r2SCAN+SOC gives the (100) surface of ZrAgAl (space group I4mm) (10.6 Å film) a theoretical band gap of 0.0 eV.
PBEsol predicts that V_K⁰ in orthorhombic PbCuK2N6O12 (space group Fmmm, orthorhombic) (44-atom supercell) has a spin polarisation near the Fermi level of -32.27 % and a largest spin moment on one atom of 0.557 μB.
r2SCAN+SOC gives Sn_Ge in tetragonal Y4Ge2N (space group I4/mmm, tetragonal) (1 out of 10) (remark: doubtful: it includes the strain energy of another functional's geometry) a substitution energy of 0.1 eV.
r²SCAN gives Na substituting for Pb (next to 3 Se and 3 Te) in Pb4SSe2Te (space group R3m) (1 in 16) a lattice constant a of 4.363 Å, a lattice constant c of 43.03 Å, a mean distance from the doped site to its 6 nearest neighbours of 3.119 Å and a change in volume per atom of -1.430 %.
r²SCAN predicts that Al_Ge (site 1 of 2) in tetragonal Y8Ge5Sn (space group I-4, tetragonal) (with 5% aluminum) has a density of states within about 0.4 eV of the Fermi level of 0.257 states/eV per atom.
r2SCAN+rVV10 gives Se_S (site 1 of 3) in hexagonal lanthanum chromium aluminum sulfide La3CrAlS7 (space group P63, hexagonal) (1 out of 14) a net spin moment of the cell of 8 μB and a largest spin moment on one atom of 3.562 μB.
r²SCAN gives Si_B in trigonal AlBN2 (space group P3m1, trigonal) (1 out of 9) a substitution energy of 1.2 eV.
PBEsol gives V_Sr⁰ in NbLuSr2O6 double perovskite (40-atom supercell) a net spin moment of the cell of 1.979 μB and a largest spin moment on one atom of 0.158 μB.
HSE06 gives Ni_Li (site 2 of 2) in Föppl-structure LiO (1 out of 16) a theoretical gap between filled and empty levels of 2.181 eV, a net spin moment of the cell of 1 μB and a largest spin moment on one atom of 1.083 μB.
N12 gives monoclinic vanadium niobium oxide VNbO4(110) surface (space group C2/m, monoclinic) (d_slab = 11.0 Å) a largest spin moment on one atom of 1.754 μB.
SevenNet-l3i5+D3(BJ) (machine-learned potential) predicts that a two-dimensional structure of monoclinic SbSe2 (space group C2/m, monoclinic) (1 ML) has a cleavage energy of 0.4 J/m².
PET-OMat-S (machine-learned potential) gives monoclinic scandium chromium fluoride Sc2CrF8 (space group C2/m, monoclinic) (remark: without LO-TO splitting) a highest zone-center phonon of 582 cm⁻¹.
TM gives Sn_Fe (site 2 of 2) in angelellite (Fe4As2O11) (1 out of 8) (remark: not the ground state; doubtful: it includes the strain energy of another functional's geometry) a substitution energy of -1.4 eV.
MACE-MPA-0 (machine-learned potential) predicts that monoclinic La6As2SbBi2P (space group C2/m, monoclinic) has a shear modulus (Hill average) of 33.64 GPa, a Young's modulus (Hill average) of 83.29 GPa, a highest zone-centre vibration of the computed cell of 193.2 cm⁻¹, an energy of mixing from La6As2SbBi3 and La6As2SbP3 in the C2/m structure of 13.38 meV/atom, a Poisson's ratio (Hill average) of 0.238 and a longitudinal speed of sound in a polycrystal of 3.849 km/s.
r²SCAN gives Cd substituting for In in Pd4In3Al (space group R3) (1 in 12) a lattice constant a of 7.369 Å, a lattice constant c of 8.703 Å, a mean distance from the doped site to its 13 nearest neighbours of 2.963 Å and a change in volume per atom of -0.137 %.
HSE06 gives orthorhombic barium strontium rhodium hydride Ba3SrRh2H10 (space group Pmm2, orthorhombic) a mean distance from Ba to its 10 nearest neighbours of 2.836 Å.